| Compound | Symmetry | System | Method | Remark | Result |
|---|---|---|---|---|---|
| trigonal Co6PtGe4 | P3m1 | +3% biaxial strain parallel to (0001), zero out-of-plane strain | DFT-HSE06 | doubtful: this method may have relaxed the cell to another structure than the given one | mean density of states in a window of roughly ±0.4 eV centred on E_F 0.308 states/eV per atom; DOS spin polarization near E_F -15.15 %; largest on-site spin moment 2.048 μ_B; E_strain 21.31 meV per atom; average in-plane stress (tensile positive) 6.868 GPa |
| hexagonal Ta2Nb2MoP5 | P-6m2 | [11-20] axis strained uniaxially by -2.25% | BEEF-vdW | - | mean density of states in a window of roughly ±0.4 eV centred on E_F 0.310 states/eV per atom |